At the GGA-PBE level, a sheet of HfTiS2Se2 (+1.5% uniaxial strain along a shortest lattice vector, other dimensions held) (remark: doubtful) shows an electron affinity (EA) of 5.5 eV.